DFT results

Formula  Symmetry  System  Functional  Result
WSe2  -  recoiling Se atom, 2H polytype, bonded to 3 W, 150-atom cell at 0 K, at r2SCAN+rVV10's lattice, kicked along [-0.18 -0.82 1 0.12], 50° from pointing at a bonded neighbour, on a line that passes 0.8 Å from the W atom 4.1 Å ahead, one trajectory after a recoil of 51.4 eV  r2SCAN molecular dynamics  time of the highest potential energy 246.8 fs; distance of the struck atom from its site (at the highest potential energy) 1.92 Å; closest Se-Se approach in the cell 1.76 Å; closest Se-W approach in the cell 1.65 Å; closest W-W approach in the cell 2.25 Å
AlSb  F-43m  recoiling Sb atom, bonded to 4 Al, 144-atom cell at 0 K, kicked along [1 0.08 0.09], 55° from pointing at a bonded neighbour, on a line that passes 1.6 Å from the Al atom 4.9 Å ahead, one trajectory after a recoil of 14.3 eV  r2SCAN molecular dynamics  time of the highest potential energy 219.2 fs; distance of the struck atom from its site (at the highest potential energy) 4.19 Å; closest Al-Al approach in the cell 2.44 Å; closest Al-Sb approach in the cell 2.28 Å; closest Sb-Sb approach in the cell 2.55 Å
GaP (gallium(III) phosphide)  F4̄3m, #216  lattice P atom given an initial recoil energy, bonded to 4 Ga, 144-atom cell at 0 K, kicked about 3° off [110], 33° from pointing at a bonded neighbour, on a line that passes 0.2 Å from the P atom 3.9 Å ahead, one trajectory after a recoil of 15.7 eV  r2SCAN molecular dynamics  time of the highest potential energy 112.7 fs; distance of the struck atom from its site (at the highest potential energy) 3.61 Å; closest Ga-Ga approach in the cell 2.27 Å; closest Ga-P approach in the cell 1.72 Å; closest P-P approach in the cell 1.94 Å